| Formula | Case | Theory | Remark | Initial-state Ga 1s core-level shift (CLS) from the mean Ga binding energy in the defect-free film [eV] | Initial-state gallium 1s core-electron binding energy minus that of the same atom without the defect [eV] |
|---|---|---|---|---|---|
| amorphous phase of In-Ga-Zn-O with 1:4:1 cation stoichiometry | Ga atom (bonded to 4 O; 2.92 Å from the defect) at an O vacancy holding two H (charge +2; as one H on metal and a hydroxyl; the missing O was bonded to 1 In, 1 Ga and 1 Zn; nearest metals Ga at 2.0 Å, In at 2.2 Å, Zn at 2.2 Å, Ga at 3.2 Å and Ga at 3.8 Å) | r2SCAN meta-GGA | not checked against measurements; a learned potential made the glass; without the cell's charged background, about 0.2 eV higher per unit of positive charge; with the core hole its sign may differ | 0.00 | 0.04 |
| amorphous Ga-Zn-O with Ga:Zn = 2:1 | Ga atom (bonded to 4 O; 3.94 Å from the defect) at interstitial H (charge +1; as a hydroxyl; nearest metals Ga at 2.5 Å, Ga at 2.6 Å, Ga at 2.7 Å, Zn at 2.9 Å and Ga at 2.9 Å) | r2SCAN meta-GGA | not checked against measurements; a learned potential made the glass; includes a lasting rearrangement of the glass; without the cell's charged background, about 0.2 eV higher per unit of positive charge; with the core hole its sign may differ | 0.49 | 0.14 |
| amorphous In-Ga-O with In:Ga = 1:5 | Ga atom (bonded to 5 O; 3.62 Å from the defect) at an O vacancy holding two H (charge 0; as two H on metals; the missing O was bonded to 3 Ga; nearest metals Ga at 2.0 Å, Ga at 2.1 Å, Ga at 2.5 Å, Ga at 3.4 Å and In at 3.5 Å) | r2SCAN meta-GGA | not checked against measurements; a learned potential made the glass; with the core hole its sign may differ | -0.37 | -0.05 |
| amorphous In-Ga-O with In:Ga = 2:1 | Ga atom (neighbours O at 1.83, 1.84 and 1.86 Å; H at 1.61 Å; nearest metal Ga at 3.06 Å; 1.61 Å from the defect) at an O vacancy holding two H (charge +2; as one H on metal and a hydroxyl; the missing O was bonded to 2 In and 2 Ga; nearest metals Ga at 1.8 Å, Ga at 1.9 Å, In at 2.7 Å, In at 3.2 Å and Ga at 3.5 Å) | r2SCAN meta-GGA | not checked against measurements; a learned potential made the glass; includes a lasting rearrangement of the glass; without the cell's charged background, about 0.2 eV higher per unit of positive charge; with the core hole its sign may differ | 0.70 | 0.20 |
| amorphous Ga-Zn-O with Ga:Zn = 5:1 | Ga atom (neighbours O at 1.87, 1.92 and 1.93 Å; H at 1.56 Å; nearest metal Ga at 3.04 Å; 1.56 Å from the defect) at an O vacancy with one H 2.9 Å away (charge -1; as H on metal; the missing O was bonded to 3 Ga; the metals nearest to the vacant site are Ga at 1.6 Å, Ga at 1.6 Å, Ga at 2.1 Å, Ga at 3.4 Å and Ga at 3.4 Å) | r2SCAN meta-GGA | not checked against measurements; a learned potential made the glass; metals trap two of the electrons; without the cell's charged background, about 0.2 eV higher per unit of positive charge; with the core hole its sign may differ | -0.05 | -0.01 |
| amorphous Ga-Zn-O with Ga:Zn = 1:1 | Ga atom (bonded to 5 O; 3.92 Å from the defect) at an O vacancy (charge +2; the missing O was bonded to 1 Ga and 3 Zn; nearest metals Ga at 2.1 Å, Zn at 2.2 Å, Zn at 2.3 Å, Zn at 2.4 Å and Zn at 3.7 Å) | r2SCAN meta-GGA | not checked against measurements; a learned potential made the glass; without the cell's charged background, about 0.2 eV higher per unit of positive charge; with the core hole its sign may differ | -0.04 | 0.30 |
| amorphous phase of In-Ga-Zn-O with 2:3:1 cation stoichiometry | Ga atom (bonded to 4 O; 3.69 Å from the defect) at interstitial H (charge -1; as a hydroxyl; nearest metals Ga at 2.3 Å, In at 2.7 Å, In at 2.8 Å, In at 3.1 Å and Ga at 3.2 Å) | r2SCAN meta-GGA | not checked against measurements; a learned potential made the glass; it may ionize in a larger cell; metals trap two of the electrons, and in HSE06 such forms are almost never as stable as charge +1; without the cell's charged background, about 0.2 eV higher per unit of positive charge; with the core hole its sign may differ | 0.11 | -0.07 |